DFT results

| formula | space group | method | result |
|---|---|---|---|
| tetragonal MgZnS$_{2}$ | I$\bar{4}$2d, #122 | DFT (r2SCAN) | average second-order on-site IFC of Mg atoms 116 N/m; average second-order on-site IFC of Zn atoms 107 N/m; average second-order on-site IFC of S atoms 141 N/m |
| orthorhombic hafnium carbodiimide | Pbcn, #60 | DFT (r2SCAN) | average second-order on-site IFC of Hf atoms 328 N/m; average second-order on-site IFC of C atoms 917 N/m; average second-order on-site IFC of N atoms 546 N/m |
| tetragonal lanthanum aluminum germanide | I4$_{1}$md, #109 | DFT (r2SCAN) | average second-order on-site IFC of La atoms 108 N/m; average second-order on-site IFC of Al atoms 118 N/m; average second-order on-site IFC of Ge atoms 119 N/m |
| WFe$_{2}$ Laves phase | - | DFT (r2SCAN) | average second-order on-site IFC of W atoms 160 N/m; average second-order on-site IFC of Fe atoms 227 N/m |
| trigonal indium tellurate | P321, #150 | DFT (r2SCAN) | average second-order on-site IFC of In atoms 253 N/m; average second-order on-site IFC of Te atoms 745 N/m; average second-order on-site IFC of O atoms 237 N/m |
| GdZnSn2 | P4/nmm | DFT (r2SCAN) | average second-order on-site IFC of Gd atoms 101 N/m; average second-order on-site IFC of Zn atoms 59 N/m; average second-order on-site IFC of Sn atoms 84 N/m |
| tetragonal bismuth oxytelluride | I4/mmm, #139 | DFT (r2SCAN) | average second-order on-site IFC of Bi atoms 111 N/m; average second-order on-site IFC of O atoms 107 N/m; average second-order on-site IFC of Te atoms 52 N/m |
| stannite-type CuZn$_{2}$GaSe$_{4}$ | - | DFT (r2SCAN) | average second-order on-site IFC of Cu atoms 63 N/m; average second-order on-site IFC of Zn atoms 98 N/m; average second-order on-site IFC of Ga atoms 153 N/m; average second-order on-site IFC of Se atoms 144 N/m |
| Sc4TiN4 | I4/m | DFT (r2SCAN) | average second-order on-site IFC of Sc atoms 228 N/m; average second-order on-site IFC of Ti atoms 178 N/m; average second-order on-site IFC of N atoms 190 N/m |
| orthorhombic Ba$_{4}$GaTaO$_{8}$ | Cmmm, #65 | DFT (r2SCAN) | average second-order on-site IFC of Ba atoms 115 N/m; average second-order on-site IFC of Ga atoms 210 N/m; average second-order on-site IFC of Ta atoms 487 N/m; average second-order on-site IFC of O atoms 152 N/m |
| Sr(OH)2·H2O | Pmc21 | r²SCAN+rVV10 | average second-order on-site IFC of Sr atoms 126 N/m; average second-order on-site IFC of O atoms 385 N/m; average second-order on-site IFC of H atoms 252 N/m |
| orthorhombic La$_{2}$Fe$_{2}$S$_{5}$ | Cmc2$_{1}$, #36 | DFT (r2SCAN) | average second-order on-site IFC of La atoms 114 N/m; average second-order on-site IFC of Fe atoms 91 N/m; average second-order on-site IFC of S atoms 102 N/m |
| orthorhombic CuRhSnSe$_{4}$ | Imma, #74 | DFT (r2SCAN) | average second-order on-site IFC of Cu atoms 54 N/m; average second-order on-site IFC of Rh atoms 231 N/m; average second-order on-site IFC of Sn atoms 161 N/m; average second-order on-site IFC of Se atoms 143 N/m |
| hexagonal WMoSe$_{4}$ | P$\bar{6}$m2, #187 | r²SCAN+rVV10 | average second-order on-site IFC of W atoms 373 N/m; average second-order on-site IFC of Mo atoms 355 N/m; average second-order on-site IFC of Se atoms 197 N/m |
| Cs2P2Se6 | Immm | r²SCAN+rVV10 | average second-order on-site IFC of Cs atoms 30 N/m; average second-order on-site IFC of P atoms 286 N/m; average second-order on-site IFC of Se atoms 115 N/m |
| monoclinic SnSi$_{2}$O$_{6}$ | C2/c, #15 | DFT (r2SCAN) | average second-order on-site IFC of Sn atoms 454 N/m; average second-order on-site IFC of Si atoms 743 N/m; average second-order on-site IFC of O atoms 353 N/m |
| kesterite-type copper zinc germanium selenide | - | DFT (r2SCAN) | average second-order on-site IFC of Cu atoms 66 N/m; average second-order on-site IFC of Zn atoms 97 N/m; average second-order on-site IFC of Ge atoms 185 N/m; average second-order on-site IFC of Se atoms 139 N/m |
| Y2MnSnO6 | R3 | r²SCAN+U | average second-order on-site IFC of Y atoms 230 N/m; average second-order on-site IFC of Mn atoms 131 N/m; average second-order on-site IFC of Sn atoms 416 N/m; average second-order on-site IFC of O atoms 174 N/m |
| rhombohedral strontium nitride iodide | R$\bar{3}$m, #166 | r²SCAN+rVV10 | average second-order on-site IFC of Sr atoms 91 N/m; average second-order on-site IFC of N atoms 78 N/m; average second-order on-site IFC of I atoms 56 N/m |
| tetragonal Na$_{5}$Co$_{2}$S$_{4}$Br | I4mm, #107 | DFT (r2SCAN) | average second-order on-site IFC of Na atoms 36 N/m; average second-order on-site IFC of Co atoms 127 N/m; average second-order on-site IFC of S atoms 106 N/m; average second-order on-site IFC of Br atoms 33 N/m |
| clinoenstatite (magnesium metasilicate) | P2$_{1}$/c, #14 | DFT (r2SCAN) | average second-order on-site IFC of Mg atoms 177 N/m; average second-order on-site IFC of Si atoms 745 N/m; average second-order on-site IFC of O atoms 337 N/m |
| orthorhombic Ni(O$_{2}$)$_{2}$F$_{2}$ | Pca2$_{1}$, #29 | r²SCAN+rVV10 | average second-order on-site IFC of Ni atoms 294 N/m; average second-order on-site IFC of O atoms 386 N/m; average second-order on-site IFC of F atoms 130 N/m |
| hexagonal BaAs$_{2}$O$_{6}$ | P6$_{3}$/mcm, #193 | DFT (r2SCAN) | average second-order on-site IFC of Ba atoms 108 N/m; average second-order on-site IFC of As atoms 580 N/m; average second-order on-site IFC of O atoms 267 N/m |
| orthorhombic MoRu$_{3}$ | Pmm2, #25 | DFT (r2SCAN) | average second-order on-site IFC of Mo atoms 196 N/m; average second-order on-site IFC of Ru atoms 203 N/m |